Calculated properties

With LAK on r2SCAN geometries, we obtain for an O atom (bonded to 1 In, 1 Ga and 1 Zn; 2.75 Å from the defect) at an O vacancy holding one H (charge -1; as H on metal; the missing O was bonded to 2 Ga and 1 Zn; nearest metals Zn at 1.6 Å, Ga at 1.8 Å, Ga at 1.9 Å, Zn at 3.2 Å and In at 3.3 Å) in glassy InGaZnO4 (remark: such values missed their lab check; a learned potential made the glass; it may ionize in a larger cell; metals trap two of the electrons, and in HSE06 such forms are almost never as stable as charge +1) a C_Q (e²qQ/h) of ¹⁷O of 4.29 MHz.